(001) MgRh₄Se₈ surface in F4̄3m, No. 216, slab thickness = 10.4 Å
functional: hybrid DFT (HSE06)
remark: doubtful: it includes the strain energy of another functional's geometry
surface energy: 0.38 J/m2

Hf4NbCN4 in Cm
functional: MS-PBEl
D(E) averaged from about 0.4 eV below to about 0.4 eV above E_F: 0.317 states/eV per atom

gallium orthoniobate in I4₁md, No. 109
functional: r2SCAN+rVV10
calculated bandgap: 2.37 eV

Cl₂Cs in C2/m, No. 12
functional: HSE03
calculated bandgap: 3.26 eV

(001) Ba₂Li₃N₄Nb surface in C2/c, No. 15, slab thickness = 14.3 Å
functional: hybrid DFT (HSE06)
ionization potential (IP): 3.45 eV

MnSe₄Y₂ in I4₁/amd, No. 141, In-on-Mn substitution (In_Mn), 1 out of 4
functional: hybrid DFT (HSE06)
remark: doubtful: the moment doesn't fit the electron count, so bands are partly filled on this k-mesh
calculated largest gap near E_F: 0.944 eV
calculated HOMO-LUMO gap: 0.000 eV
total spin magnetic moment of the cell: 14.5 μB
highest spin moment of any atom: 4.525 μB

CuGaMn in P6̄m2, No. 187
functional: DFT (r2SCAN)
magnetization M: 1.17 μB per atom

Pt₇Sn in Fm3̄m, No. 225
functional: WC
D(E) averaged from about 0.4 eV below to about 0.4 eV above E_F: 0.991 states/eV per atom